First-principles data

gaseous MgBr(OH) (name: bromo(hydroxo)magnesium) was studied in binary-encounter-Bethe (BEB) theory on G0W0 levels//ωB97X-D3(BJ) (remark: not checked against measurements), where its electron energy at the peak of the ionization cross section equals 64 eV.